rhombohedral ordered Mg0.5Zn0.5S [R3m] (temperature: 300) was studied in Boltzmann equation in PET-MAD, on a structure that the potential relaxed and DFT didn't, where its proportion of lattice thermal conductivity due to interband phonon tunnelling at 300 K (Boltzmann transport, machine-learned interatomic potential) equals 0.80 %, its fractional four-phonon scattering rate Γ_4/Γ_tot of heat-carrying phonons at 300 K from the Boltzmann transport equation (BTE) using an ML interatomic potential equals 8.5 %, its phonon mean free path at which the normalized cumulative κ_L reaches 0.5 (BTE with an MLFF, T = 300 K) equals 111.1 nm, its a-axis lattice thermal conductivity at 300 K (BTE, machine-learned potential) equals 19.80 W/m·K, its MLIP-based phonon thermal conductivity in the b direction at 300 K from Boltzmann transport theory equals 19.80 W/m·K and its c-axis lattice thermal conductivity at 300 K from the Boltzmann transport equation with a machine-learned potential equals 15.69 W/m·K.
Li6TeS2 [P-3m1] was studied in HSE06+D3, where its atomic volume equals 16.2 A^3/atom.
Within r2SCAN+rVV10, trigonal WB2S4 [P3] is found to have a ρ of 4.89 g cm⁻³, an E_hull (compound itself excluded from the hull) of 22 meV per atom and a cohesive energy of 5.41 eV per atom.
NiVO3 [P-1] was studied in r2SCAN+U, where its ρ equals 5.33 g cm⁻³ and its E_hull (compound itself excluded from the hull) equals 12 meV per atom.
orthorhombic Sr3La4C14 [Immm] was studied in r2SCAN meta-GGA, where its photon-energy span of the optically clear window above the lowest-lying plasmon mode equals 0.55 eV, its width of the hyperbolic energy window equals 0.05 eV, its metric chroma (C*) equals 51, its CIELAB lightness equals 43, its a* (CIE 1976 L*a*b*) equals 44 and its CIE 1976 colour parameter b* equals 25.
triclinic Ba(IO3)2·H2O [P-1] was studied in an optimally tuned hybrid (PBE-based), where its optimally tuned short-range exact-exchange fraction equals 42.5 % and its Wannier spread Ω of the orbital used for tuning equals 0.79 Å².
Within r2SCAN meta-GGA, orthorhombic Li3SnGe2 [Cmmm] is found to have a width of the hyperbolic energy window of 1.08 eV, a metric chroma (C*) of 15, a CIELAB lightness of 94, an a* (CIE 1976 L*a*b*) of -3, a CIE 1976 colour parameter b* of 15 and a smallest eigenvalue of the plasma frequency tensor of 6.89 eV.
the tetragonal Ag2ZnTiSe4(001) surface [I-42m] was studied in r2SCAN meta-GGA, where its VBM depth below vacuum equals 5.72 eV.